Q: What does optB88-vdW//rev-vdW-DF2 give for the reaction SiH3CH3* → CH3* + SiH3* on Si-terminated MnP-type RhSi(011) (axes b < a < c) precovered with 8.8 Cl per nm² (slab cell with a surface area of 1.58 nm²) (remark: the same calculation in rev-vdW-DF2 missed its lab check on clean surfaces' barriers; the saddle has no imaginary mode on a rigid slab; it binds differently on the clean surface)?
A: The ΔΔE_TS (covered − clean, each vs. gas phase) is -0.69 eV.

Task: estimate the PW6B95-D3(BJ)//ωB97X-D3(BJ) result for the gas-phase ligand exchange SnH(CH3)3 + BH3 → SnH2(CH3)2 + BH2CH3 (remark: not checked against measurements).
Answer: ΔH‡(298 K) relative to separated reactants on the singlet surface 15.9 kJ mol⁻¹

Q: What does RPBE ΔSCF on r2SCAN+rVV10 geometries give for a C atom (bonded to 3 H and Si; one of 3 alike) of intact adsorbed SiMe3(NMe2) on bare W(110) (coverage 0.88 per nm²) (remark: not checked against measurements; the hole is probably overscreened in this small cell; a charge-transfer final state, so the main line may lie higher)?
A: The core-level C 1s binding-energy shift (relative to C bonded to 3 H and Si in gaseous SiMe3(NMe2), after adding the adsorbate-free surface's work function) is 0.15 eV.

Task: estimate the rev-vdW-DF2 result for the dissociation N2H4* → NH2NH* + H* on the Mo(110) surface precovered with 1.1 toluene molecules per nm² (slab cell with a surface area of 1.75 nm²) (remark: this method missed its lab check on clean surfaces' barriers; any barrier to entering the layer is left out).
Answer: transition-state energy relative to the gas-phase reactant -1.03 eV

Q: What does r2SCAN molecular dynamics give for one impact of a neutral 15 eV Ar atom on bare non-crystalline Al2O3 (normal incidence, aim offset 0.1 Å from the highest Al atom, miss distances 0.10 Å from Al 0.5 Å under the top and 1.69 Å from O at the top, slab 0 K, depth below the host's highest atom, negative above) (remark: one trajectory, not a mean; a learned potential made the glass)?
A: The distance from the projectile to the nearest atom at 69.5 fs is 3.12 Å, the distance from the projectile to the nearest atom at 95.3 fs is 3.48 Å and the distance from the projectile to the nearest atom at 121.6 fs is 3.75 Å.

Q: What does ωB97M-V/SMD//B3LYP-D4 give for the attack of HF2⁻, accompanied by NH4⁺, that cleaves the Si–N bond of Si(CH3)(OH)2-NHSiH3 (a molecular model of SiCN) in water (3 additional explicit water molecules, 1 M preassociated etchant, associative pathway) (remark: this method missed its lab check; in ωB97M-V/SMD it lies below a neighboring minimum, so is no barrier from that side)?
A: The Gibbs free energy of TS3 (Si-N bond cleavage) relative to the separated reactants at 25 °C is 12.8 kJ mol⁻¹.

Task: estimate the DD-RSH-CAM result for a Ta interstitial in cubic lanthanum oxide (space group Ia-3) (remark: a lower state may be missing; an unsure finite-size correction; a charge may not be stable; this method missed its lab check on levels).
Answer: 0–0 transition energy for hole capture starting from charge state +4 4.23 eV, Franck–Condon shift for hole capture at charge +4 1.32 eV, mean phonon energy of the q → q + 1 hole-capture transition with q = +4 61 meV, lower bound on the Huang–Rhys factor S for hole capture in charge state +4 21.5, classical energy barrier for hole capture by multiphonon emission at charge +4 1.61 eV and emission peak energy for radiative hole capture in charge state +4 2.91 eV

Q: What does PBEsol ΔSCF on r2SCAN+rVV10 geometries give for a Cl atom (in Cl3HW; bonded to W; Cl-W 2.27 Å) of the adsorbed product of the step O-WCl4* + AlHMe2 → O-WHCl3* + AlMe2Cl (earlier: WCl5 binds at O-H and loses Cl as HCl) on hydroxylated α-cristobalite SiO2(101) (single silanols, 4.9 OH/nm²) (0.61 nm⁻² coverage) (remark: not checked against measurements; the product may have lower forms; less sure, as electrons probably drifted into a level that the hole pulls down)?
A: The Cl 2p3/2 core-level shift (CLS) from the line of Cl bound to H in gas-phase HCl is -2.64 eV.

Q: What does PBE0-D3(BJ) on r2SCAN+rVV10 geometries give for the reaction S-S + NH3 → S-NH2 + H-S of one molecule with one S-S bond in a-GeS2 (typical single bond, r = 2.02 Å, attacked S (1 S, 1 Ge), leaving S (1 S, 1 Ge, 105° to the bond)) (remark: a learned potential made the glass)?
A: The calculated supercell bandgap at the Γ point prior to insertion of the molecule is 3.00 eV, the calculated Γ–Γ gap of the periodic cell at the reactant-complex geometry is 3.01 eV and the calculated Γ–Γ gap of the periodic cell in the product configuration is 3.03 eV.

Q: What does r2SCAN+rVV10 give for Nb_5/TaC(100) (clean surface) (most stable flat-lying geometry)?
A: The shortest Nb-Nb distance in the cluster is 2.56 Å, the d_min to surface C is 2.03 Å, the q_B(cluster) is 1.57 e, the m_s of the cluster (Hirshfeld, net) is 2.9 μB and the adhesion energy relative to the free cluster frozen in its supported geometry (positive = bound) is 17.87 eV.

Task: estimate the BEEF-vdW on rev-vdW-DF2 geometries result for an ordered monolayer of the thiol C8H18S (R-SH → RS* + H*, R = octyl, H* on a surface anion) on clean RuO2(110) surface (Γ = 2.55 molecules nm⁻², 1/cell) (remark: not checked against measurements; r2SCAN+rVV10's magnetism here may be an artefact; without spin, though the layer may be magnetic).
Answer: per-molecule reaction energy ΔE_r (from the uncoated surface and gaseous reactant, ΔE_r < 0 favorable) -2.20 eV

Q: What does optB88-vdW//rev-vdW-DF2 give for the reaction Cu(P(CH3)3)(acac)* → Cu(CH3C(O)CHC(CH2)O)(P(CH3)3)* + H* on Cu(111) (acac: acetylacetonate) (remark: the same calculation in rev-vdW-DF2 missed its lab check)?
A: The reaction barrier measured from the adsorbed reactant is 1.19 eV and the transition-state energy relative to the gas-phase reactant is -0.82 eV.

Q: What does r2SCAN with a full core hole give for an O atom (neighbours Ga at 1.87 Å (which has 4 O), Zn at 1.99 Å (4 O), Zn at 2.12 Å (4 O), Zn at 2.16 Å (4 O)) in amorphous Ga-Zn oxide (Ga:Zn = 1:2) (defect-free, quenched sample 1, 1 eV broadening, energy scale calibrated to ZnO's measured peak) (remark: such values missed their lab check; a learned potential made the glass)?
A: The O K-edge absorption onset at a cross section of 0.25 Mb is 532.60 eV, the O K-edge XAS centroid (528–548 eV) is 538.24 eV, the oxygen K-edge absorption peak energy (1st of 2 peaks) is 534.0 eV and the energy of the 2nd of 2 maxima in the oxygen K-edge X-ray absorption spectrum is 543.9 eV.

Q: What does HSE06 on r2SCAN geometries give for an O atom (bonded to 1 In and 2 Ga; 3.55 Å from the defect) at an O vacancy holding one H (charge +1; as H on metal; the missing O was bonded to 1 Ga and 3 Zn; nearest metals Zn at 1.8 Å, Zn at 1.8 Å, Zn at 2.7 Å, Zn at 2.9 Å and Ga at 2.9 Å) in amorphous In-Ga-Zn oxide (In:Ga:Zn = 1:3:6) (remark: such values missed their lab check; a learned potential made the glass; includes a lasting rearrangement of the glass)?
A: The ¹⁷O quadrupolar coupling constant C_Q is 5.59 MHz.

Q: What does r2SCAN meta-GGA give for interstitial C in zinc-blende GaAs (space group F-43m) (net spin 1 μB at charge +1 and 2 μB at charge 0, in a metastable form at charge +1) (remark: the spin is unsure; such barriers missed their lab check, and real ones can be far lower)?
A: The classical activation energy for electron capture at charge +1, from the CC diagram is 0.89 eV, the Marcus activation energy for electron capture by the defect in charge state +1 is 1.41 eV, the hole capture barrier E_b (classical, CCD, initial charge state q = 0) is 0.01 eV and the Marcus hole-capture barrier, q = 0 is 0.01 eV.

Task: estimate the rev-vdW-DF2 result for the reaction IrCl* → Ir* + Cl* on Al/Ir-terminated IrAl(110) precovered with 6.8 Al(CH3) per nm² (slab cell with a surface area of 1.02 nm²) (remark: this method missed its lab check on clean surfaces' barriers; the layer rearranges into a higher form than its reference, and a lower one may exist; an adsorbed state may be short-lived; only an estimate, as no saddle converged).
Answer: reverse reaction barrier with respect to separately adsorbed products 0.18 eV

Q: What does G0W0@ωB97X-D3(BJ)//ωB97X-D3(BJ) give for gaseous MoH(CO)3 (name: tricarbonylhydridomolybdenum) (remark: not checked against measurements)?
A: The binding energy of occupied level 1, counted from the highest, with levels of like energy grouped is 8.1 eV, the binding energy of occupied level 2, counted from the highest, with levels of like energy grouped is 8.5 eV, the binding energy of occupied level 3, counted from the highest, with levels of like energy grouped is 8.8 eV, the binding energy of occupied level 4, counted from the highest, with levels of like energy grouped is 10.5 eV, the binding energy of occupied level 5, counted from the highest, with levels of like energy grouped is 11.1 eV and the binding energy of occupied level 6, counted from the highest, with levels of like energy grouped is 14.8 eV.

Q: What does LAK on r2SCAN geometries give for the F-43m GaP host with zinc incorporated at 3.12% of the gallium lattice positions (7.7×10²⁰ cm⁻³) (periodically repeated neutral dopants, lattice constants fixed at the undoped r2SCAN values, no SOC) (remark: the same calculation in HSE06 missed its lab check)?
A: The calculated E_g(charged) − E_g(neutral) for the undoped host with as many holes in jellium is 0.021 eV, the optical mass of the pristine host at the same hole density with compensating jellium is 0.489 m0 and the ħω_p (unscreened, undoped host with jellium background, equal hole density) is 1.48 eV.

Q: What does ωB97X-D3(BJ) give for the gas-phase abstraction RhCl3 + GeH3 → RhCl2 + GeH3Cl (remark: a ground state's spin is unsure)?
A: The molar reaction entropy Δ_rS at T = 298 K and p = 1 bar is -8.6 J/(mol K) and the ΔZPE of reaction is 7.9 kJ mol⁻¹.

Task: estimate the HISS result for Ca replacing Ga adjacent to S replacing N in alpha-gallium nitride (N↑ − N↓ equivalent to 1 μB at q = +1 and 0 μB at q = 0) (remark: such values missed their lab check).
Answer: full width at half maximum of the emission band at 0 K for electron capture at charge +1 0.44 eV

Q: What does PBEsol on r2SCAN geometries give for Cr replacing Zr in cubic ZrC (zirconium carbide) (space group Fm-3m) (chemical potentials bounded by the elemental phases or spontaneous vacancy formation, competing compounds not considered) (remark: not checked against measurements)?
A: The Cr impurity formation energy in the Zr-rich limit, referenced to bulk Cr is 2.70 eV and the Cr impurity formation energy in the C-rich limit, referenced to bulk Cr is 1.74 eV.

Task: estimate the r2SCAN meta-GGA result for an O vacancy with added H near the interface of HfO2 on Ge(001) (0.4 Å into the amorphous HfO2 from interface 1, the upper (001) face of Ge against HfO2) (remark: one site in one model; the passivant doesn't stay bonded at the defect; includes a wider rearrangement of the stack; the same calculation in HSE06 missed its lab check).
Answer: +3/+1 CTL with respect to the VBM of Ge 0.01 eV

Q: What does r2SCAN+rVV10 on rev-vdW-DF2 geometries give for an ordered monolayer of the carboxylic acid C7H6O2 (R-COOH → RCOO* + ½ H2, R = phenyl) on clean Rh(111) (Γ = 4.6 molecules nm⁻², 2/cell) (remark: this kind of calculation missed its lab check; such changes were mostly too negative)?
A: The ΔWF upon coating is -1.82 eV.

Task: estimate the r2SCAN meta-GGA result for a Sc substitutional in diamond (carbon) (N↑ − N↓ equivalent to 0 μB at q = +1 and 1 μB at q = 0) (remark: the spin is unsure; may be a broken-symmetry spin state; such values missed their lab check).
Answer: full width at half maximum of the emission band at 0 K for electron capture at charge +1 0.14 eV and full width at half maximum of the emission band at 0 K for hole capture at charge 0 0.11 eV

Q: What does optB88-vdW on rev-vdW-DF2 geometries give for an ordered monolayer of the carboxylic acid C13H26O2 (R-COOH → RCOO* + ½ H2, R = dodecyl) on clean RuAl(110) surface (Γ = 3.99 molecules nm⁻², 1/cell) (remark: this kind of calculation missed its lab check; r2SCAN+rVV10's magnetism here may be an artefact; such changes were mostly too negative; noisy by about 0.05 eV)?
A: The ΔWF upon coating is -1.05 eV.

Task: estimate the transition-state theory with Eckart tunneling on ωB97M-V//ωB97X-D3(BJ) result for the ligand-exchange pathway from NbH3Cl2 + SiH4 to NbH4Cl + SiH3Cl in the gas phase (remark: not checked against measurements).
Answer: log₁₀ of the rate coefficient in cm³ molecule⁻¹ s⁻¹ at 100 °C in the high-pressure limit -25.3, log₁₀ of the rate coefficient in cm³ molecule⁻¹ s⁻¹ at 200 °C in the high-pressure limit -22.6, log₁₀ of the rate coefficient in cm³ molecule⁻¹ s⁻¹ at 300 °C in the high-pressure limit -21.0 and log₁₀ of the rate coefficient in cm³ molecule⁻¹ s⁻¹ at 400 °C in the high-pressure limit -20.0

Q: What does HSE06 hybrid DFT give for a Ga vacancy near the interface of Si3N4 on the polar faces of Al0.25Ga0.75N (3.2 Å into the Al0.25Ga0.75N from interface 1, the metal face, (0001), of Al0.25Ga0.75N against Si3N4, at a site bonded to 4 N) (remark: one site in one model)?
A: The M_tot (spin) for charge state 0 is 3 μB, the d(N–N), shortest across the vacancy in the 0 charge state is 3.43 Å and the maximum Hirshfeld spin moment on a single atom (N), charge state 0 is 0.76 μB.

Task: estimate the r2SCAN on r2SCAN+rVV10 geometries result for reacted EtSH (split into C2H5S (on Hf) and H (on O)) on bare amorphous HfO2 (coverage 0.84 per nm²) (remark: one small patch, and a learned potential made the glass; other products may be lower).
Answer: vacuum level with the adsorbate relative to that of the adsorbate-free surface -0.10 eV

Q: What does a mean-field microkinetic model on optB88-vdW//rev-vdW-DF2 (worse than guessing on published processes) give for thermal ALD of TiN on N/Ti-terminated TiN(100) using TiF4 and then NH3 (doses: 10 Pa for 2 s then 100 Pa for 10 s, with 5 s purges) (remark: this model missed its lab check; the model lacks some of a nitride's states, so a lack of growth may be false; no growth of TiN; that may be false, as this functional puts deposition too far uphill)?
A: The net GPC (N, 100 °C) is 0.00 atoms/nm², the net GPC (Ti, 100 °C) is 0.00 atoms/nm², the net GPC (N, 200 °C) is 0.00 atoms/nm², the net GPC (Ti, 200 °C) is 0.00 atoms/nm², the net GPC (N, 300 °C) is 0.00 atoms/nm² and the net GPC (Ti, 300 °C) is 0.00 atoms/nm².

Q: What does RPBE on r2SCAN geometries give for vacancy-assisted Pt migration in trigonal Ta2N (ditantalum nitride) (space group P-31m) (replacing tantalum, with a tantalum-site vacancy as its partner) (remark: not checked against measurements; the host rearranges differently round the pair and the lone vacancy)?
A: The binding energy of the solute–vacancy pair (positive values mean binding) is 0.44 eV.

Q: What does HSE06+rVV10 on r2SCAN+rVV10 geometries give for one Cd atom on free-standing monolayer 1H-WS2 with two neighbouring S vacancies in the upper face (remark: the same calculation in r2SCAN+rVV10 missed its lab check)?
A: The E_ads at the most favorable site, referenced to the isolated atom, positive for binding is 0.46 eV, the E_TS (through-sheet penetration, free atom = 0) is 5.23 eV, the energy of the lowest-energy site referenced to the adatom on the pristine sheet is -0.24 eV and the transition-state energy for passing through the sheet, relative to an adatom on the pristine sheet is 5.45 eV.

Task: estimate the HSE06 on r2SCAN geometries result for an O atom (bonded to 2 In and 1 Ga; 3.02 Å from the defect) at an O vacancy holding two H (charge +2; as one H on metal and a hydroxyl; the missing O was bonded to 3 In and 1 Zn; nearest metals In at 2.1 Å, In at 2.3 Å, Zn at 2.3 Å, In at 2.6 Å and Ga at 3.3 Å) in amorphous In-Ga-Zn oxide (In:Ga:Zn = 4:1:1) (remark: such values missed their lab check; a learned potential made the glass).
Answer: ¹⁷O quadrupolar coupling constant C_Q 4.93 MHz